First-principles data

Within DFT-r2SCAN, Cr₅Ir₄ [I4/mmm] is found to have a mean interatomic distance between chromium and its 12 nearest neighbouring atoms of 2.624 Å.